First-principles data

TaTiRu₄Rh₂Al₄ (I4mm) by rMS-RPBEl (remark: doubtful: it includes the strain energy of another functional's geometry) -> mixing enthalpy with respect to P4mm TiRu₂RhAl₂ and P4mm TaRu₂RhAl₂ -14.88 meV per atom